Calculated properties

formula	space group	case	functional	remark	result
PtBiSb	No. 198	(001) surface plane, d_slab = 9.9 Å	GAM	-	calculated bandgap energy 0.00 eV
Tl₄ZrTe₄	No. 12	(110) surface plane, d_slab = 12.1 Å	DFT-LDA	-	ionisation energy 4.70 eV
ordered Ga₀.₅Al₀.₅N	No. 33	(100) surface plane, d_slab = 8.2 Å	DFT (r2SCAN)	-	E_surf 2.13 J/m2
AgCuZnGeTe4	I-4	Cd substituting for Zn, 1 in 5	hybrid DFT (HSE06)	doubtful: it includes the strain energy of another functional's geometry	substitution energy -0.04 eV
CuBSe2	C2/m	-	MS-PBEl	-	density of electronic states g(E) within roughly 0.4 eV on either side of the Fermi level 0.188 states/eV per atom
CaTl₂O₄	No. 63	Cd_Ca, substituted fraction x = 1/6	hybrid DFT (HSE06)	-	calculated largest spacing between adjacent energy levels near the Fermi level 0.916 eV; calculated E_LUMO − E_HOMO 0.916 eV
A15 Ta₃Sn	-	substitutional vanadium on the tantalum site, substituted fraction x = 1/24	HISS	-	density of electronic states g(E) within roughly 0.4 eV on either side of the Fermi level 0.713 states/eV per atom
CdHgZn₃Te₅	No. 160	(112̄0) surface plane, d_slab = 8.8 Å	DFT (r2SCAN)	-	ionisation energy 5.43 eV